Calculated properties

Formula  Symmetry  Theory  Splitting between the lowest and next conduction bands at the conduction band minimum [eV]  Closest approach in energy of the top valence band to the next lower band around the VBM [eV]  Hole effective mass in the lightest direction [m_0]  Largest principal effective mass of holes [m_0]  Absolute VBM offset between spin channels [eV]  Splitting between the top two valence bands at the VBM [eV]  measured
8H-SiC  -  r²SCAN  0.21  0.00  1.15  1.32  0.00  0.00  SiC (6H, P63mc): hole mass = 1 m_e
MgZnO2  Pmc21  r²SCAN+rVV10  4.15  0.01  1.22  21.06  0.00  0.04  -